Computed values

CaCuO2 [Cmmm, orthorhombic] (under an applied pressure of 8 GPa) was studied in HSE12 (remark: doubtful), where its calculated band gap equals 0.24 eV. As measured, CaCuO2 (P4/mmm) at ambient pressure has a band gap of 1.5 eV.
Within HSE03, FeCu3 [I4/mmm, tetragonal] (lattice parameters set to FeIr3 values) is found to have a calculated band gap of 0.00 eV.
BiSeCl (bismuth selenide chloride) [P21/m, monoclinic] was studied in r²SCAN+rVV10, where its formation energy equals -0.78 eV/atom.
Within PET-OMat-S (machine-learned potential), PrAgAl3 [I4mm, tetragonal] is found to have a volume of 20.8 Å³/atom.
Within r²SCAN, Ti3MnFe2 [P4/mmm, tetragonal] is found to have a spin polarisation near the Fermi level of -54.20 %.
Within HSE06, SnPTe3 [P21/m, monoclinic] is found to have a calculated band gap of 0.00 eV.
Within LDA, In2SeS [P-6m2] is found to have an electron effective mass of 0.09 m_e.
Within HISS, MgTaAu6 [P4/mmm, tetragonal] is found to have a bulk modulus of 144 GPa.
Hg2GeSiP4 [I-4] was studied in PBEsol, where its formation energy equals -0.06 eV/atom.
Mg6SSe2Te3 [Pm, monoclinic] was studied in PBEsol, where its electron effective mass equals 0.20 m_e.
Within HISS+SOC, La2Ni2SnSiAs2 [P4mm, tetragonal] (+0.5% equibiaxial strain in (001)) is found to have a density of states within about 0.2 eV of the Fermi level of 0.425 states/eV per atom.
Be4Zn2Se5Te [P3m1, trigonal] was studied in HSE06, where its calculated smallest direct gap equals 2.859 eV.
Within MACE-MPA-0 (machine-learned potential), W3CrO12 [Cm, monoclinic] (+3% biaxial strain parallel to (001), zero out-of-plane strain) is found to have an energy relative to the unstrained cell of 19.88 meV/atom and a mean in-plane stress, positive in tension of 6.338 GPa.
HfNb2P [Cmcm, orthorhombic] (+3% equibiaxial strain in (001)) was studied in r²SCAN, where its density of states within about 0.2 eV of the Fermi level equals 0.396 states/eV per atom, its energy relative to the unstrained cell equals 28.02 meV/atom and its mean in-plane stress, positive in tension equals 8.424 GPa.
Within LDA, UCo4Pb [F-43m, cubic] is found to have a formation energy of 0.02 eV/atom.
CrS2 (chromium disulfide) [Fd-3m, cubic] was studied in HSE06, where its largest spin moment on one atom equals 2.929 μB.
Bi6Se4S2Te3 [C2/m, monoclinic] was studied in rev-vdW-DF2, where its formation energy equals -0.31 eV/atom.
Within r²SCAN, SrPbSn2O6 [I-42m, tetragonal] (-1.5% equibiaxial strain in (100)) is found to have an electron effective mass of 0.39 m_e.
CsCu2P [I41/amd, tetragonal] (under an applied pressure of 0.5 GPa) was studied in HSE06, where its calculated smallest direct gap equals 2.015 eV.
Within PBEsol, Nb2RuPt3Si4 [P-4m2] (at 15 GPa) is found to have a density of states within about 0.2 eV of the Fermi level of 0.507 states/eV per atom.
Within PBEsol, LaRuC2 [Amm2] is found to have a formation energy of -0.18 eV/atom.
MnRhNi6 [Fmmm, orthorhombic] was studied in r²SCAN (remark: doubtful: it includes the strain energy of another functional's geometry), where its formation energy equals -0.08 eV/atom.
Within EAM (force field), CuAg5 [Cmmm, orthorhombic] is found to have a volume of 16.2 Å³/atom.
Within r²SCAN+rVV10, TiSOCl6 [P-1, triclinic] (-3% biaxial strain parallel to (001), zero out-of-plane strain) is found to have a calculated smallest direct gap of 2.670 eV.